[transition-state theory on r2SCAN+rVV10] amorphous SiO2 with 4.1 OH/nm², reaction O-H* + HfCp(NMe2)3 → O-Hf(C5H5)(NMe2)2* + HNMe2 (HfCp(NMe2)3 = (cyclopentadienyl)tris(dimethylamido)hafnium) at a full inhibitor layer of (dimethylamino)trimethylsilane (bound by SiMe3(NMe2) + H* → SiC3H9* + C2H7N; 2.8 per nm²), less one molecule per cell,, surface cell area 1.45 nm², p = 10 Pa (remark: not checked against measurements; one patch of a glass that a learned potential made; the slab has a lower form; with estimated vibrations): log10 of the net rate per site in s⁻¹ at 150 °C, ignoring competing reactions = 2.6, log10 of the net rate per site in s⁻¹ at 250 °C, ignoring competing reactions = 1.4, log10 of the net rate per site in s⁻¹ at 350 °C, ignoring competing reactions = 0.6